DFT results

* PHF4 (Pbcm, #57): r2SCAN+rVV10 shear modulus of elasticity 6 GPa, elastic modulus 15 GPa
* LuCu3In2O6 (C2/m): r2SCAN+U crystallographic density Dx 6.83 g/cm3, signed distance to the hull of all other phases (positive above) 33 meV per atom
* rutile-type CrO2: r2SCAN+U shear modulus of elasticity 118 GPa, elastic modulus 306 GPa
* CsZnSb (P63/mmc): r2SCAN+rVV10 crystallographic density Dx 4.97 g/cm3, signed distance to the hull of all other phases (positive above) -80 meV per atom, cohesion energy 2.26 eV/atom